Calculations on Mg2SrAs2 (I4/mmm) with LDA yield a mean electron effective mass of 0.26 electron masses.

With PBEsol, we obtain for Sc2Se3 (R-3c) a mean electron effective mass of 1.00 electron masses.

Calculations on Cd2GeSiN4 (I-4) with r2SCAN yield a mean electron effective mass of 0.22 electron masses.

Calculations on WAlN3 (P21/m) with MS0 yield a mean electron effective mass of 0.61 electron masses.